DFT results

O at a vacancy of Pd near Pd on Al's site in Pd2Al3 (space group P-3m1, no. 164) (replacing one 2d Al atom) was studied in RPBE (remark: not checked against measurements), where its formation energy relative to that of interstitial O next to a vacancy of Al, vacancy on the 2d Al site equals -0.52 eV.